| Compound | Symmetry | System | Functional | Remark | Result |
|---|---|---|---|---|---|
| Pt2S2SeTe | Pm, monoclinic | - | rVV10 | - | bulk modulus B0 58 GPa |
| Mg2Si2Y | I4/mmm, tetragonal | - | vdW-DF2 | - | density of electronic states g(E) within roughly 0.2 eV on either side of the Fermi level 0.421 states/eV per atom |
| Ba3Ca | P4/mmm, tetragonal | constrained to the Ba3Sr lattice | DFT-PBEsol | doubtful | resistivity ρ at 300 K 91.0 micro-ohm cm |
| PdRhVW | Pmmm, orthorhombic | - | HSE12 | - | lowest ω_opt(Γ) (< 0 if imaginary) 128.5 cm⁻¹ |
| AgCu7 | P4/mmm, tetragonal | - | DFT-HSE06 | - | cell volume per atom 12.7 Å³/atom |
| La4P3Pt4Sb | Imm2, orthorhombic | - | MACE-MPA-0 (machine-learned potential) | - | Voigt–Reuss–Hill shear modulus 40.12 GPa; E_VRH 106.3 GPa; Poisson's ratio (Voigt–Reuss–Hill average) 0.325; longitudinal wave speed cL in a polycrystal 4.025 km/s; polycrystalline shear wave velocity 2.048 km/s; Debye temperature from elastic wave velocities 242.3 K |
| MoSeTe | Pm, monoclinic | - | vdW-DF3-opt1 | doubtful | conduction-band effective mass 0.65 mₑ |
| AlMnNi2 | Fm-3m, cubic | - | vdW-DF-C09 | - | cell volume per atom 11.7 Å³/atom |